YBiO₄ in #13, at 600 kelvin
functional: r2SCAN
lattice thermal conductivity along the a axis: 2.3 W/(m·K)
LTC along the b-axis: 1.6 W/(m·K)
c-axis lattice thermal conductivity: 2.1 W/(m·K)

LiLa₄AuO₈ in #65, at 300 kelvin
functional: r2SCAN
lattice thermal conductivity along the a axis: 5.7 W/(m·K)
LTC along the b-axis: 3.5 W/(m·K)
c-axis lattice thermal conductivity: 5.5 W/(m·K)

CuTi₂O₂(PO₄)₂ in #14
functional: r2SCAN
average vibrational frequency of the copper atoms: 198 cm⁻¹
average vibrational frequency of the titanium atoms: 337 cm⁻¹
average vibrational frequency of the phosphorus atoms: 646 cm⁻¹
average vibrational frequency of the oxygen atoms: 500 cm⁻¹

K₂TiHF₇ in #11, CB electrons
functional: r2SCAN + SOC
remark: The electrons are so heavy that they may hop rather than move in bands, which the calculation assumes
Seebeck coefficient S at T = 600 K and doping concentration 1e+18 cm⁻³: -925 μV/K
Seebeck coefficient S at T = 600 K and doping concentration 1e+19 cm⁻³: -727 μV/K
Seebeck coefficient S at T = 600 K and doping concentration 1e+20 cm⁻³: -528 μV/K
Seebeck coefficient S at T = 600 K and doping concentration 1e+21 cm⁻³: -329 μV/K

MnMo₂O₈ in #2, at 300 kelvin
functional: r2SCAN+U+rVV10
phonon frequency below which 50% of the heat is carried: 60 cm⁻¹
phonon frequency below which 90% of the heat is carried: 197 cm⁻¹

RhF₃ in #167, hole carriers
functional: r2SCAN + SOC
remark: The undoped crystal's own electrons and holes change the coefficient by 10 μV/K or more up to 10¹⁸ per cm³ at 900 K, and the second set's often at heavier doping and lower temperature too. Those values hang on the gap, and on giving electrons and holes the same relaxation time. r2SCAN usually makes a gap too narrow. HSE06 gives these bands a gap of 3.12 eV
highest power factor normalised by the relaxation time at 300 K: 10 ×10¹⁰ W/(m K² s)
highest power factor normalised by the relaxation time at 600 K: 20 ×10¹⁰ W/(m K² s)
highest power factor normalised by the relaxation time at 900 K: 22 ×10¹⁰ W/(m K² s)

Mn₂HfSe₆ in #12
functional: r2SCAN+rVV10
per-axis rms displacement of Mn atoms from equilibrium at 0 K: 0.044 Å
per-axis rms displacement of Hf atoms from equilibrium at 0 K: 0.036 Å
per-axis rms displacement of Se atoms from equilibrium at 0 K: 0.042 Å

2H-CuInO2 in P63/mmc, electrons
functional: r2SCAN + SOC
remark: The undoped crystal's own electrons and holes change the coefficient by 10 μV/K or more up to 10¹⁸ per cm³ at 600 K and up to 10¹⁹ at 900 K, and the second set's often at heavier doping and lower temperature too. Those values hang on the gap, and on giving electrons and holes the same relaxation time. r2SCAN usually makes a gap too narrow. HSE06 gives these bands a gap of 1.68 eV
highest power factor normalised by the relaxation time at 300 K: 2.9 ×10¹⁰ W/(m K² s)
highest power factor normalised by the relaxation time at 600 K: 8.9 ×10¹⁰ W/(m K² s)
highest power factor normalised by the relaxation time at 900 K: 16 ×10¹⁰ W/(m K² s)

BiS₂ in #4
functional: r2SCAN+rVV10 and r2SCAN
remark: signs depend on the cell's orientation
piezoelectric stress constant (e34): 0.02 C/m2
piezoelectric stress constant (e36): 0.00 C/m2

Sr₂GaSbO₆ in #87, CB electrons
functional: r2SCAN + SOC
Seebeck coefficient S at T = 900 K and doping concentration 1e+18 cm⁻³: -482 μV/K
Seebeck coefficient S at T = 900 K and doping concentration 1e+19 cm⁻³: -287 μV/K
Seebeck coefficient S at T = 900 K and doping concentration 1e+20 cm⁻³: -117 μV/K

Ru₂ZrGe in #225
functional: r2SCAN
per-axis rms displacement of Ru atoms from equilibrium at 0 K: 0.032 Å
per-axis rms displacement of Zr atoms from equilibrium at 0 K: 0.032 Å
per-axis rms displacement of Ge atoms from equilibrium at 0 K: 0.038 Å

Sr₄CrTaO₈ in #65, at 600 kelvin
functional: r2SCAN+U
phonon thermal conductivity: 2.3 W/(m·K)
lattice thermal conductivity without isotope scattering: 2.3 W/(m·K)
polycrystalline lattice thermal conductivity (100 nm grain size): 2.0 W/(m·K)
lattice component of thermal diffusivity: 0.81 mm²/s
isochoric heat capacity per unit volume: 2.81 MJ/(m³ K)
mode-heat-capacity-weighted average anharmonic linewidth as a percentage of frequency: 6.9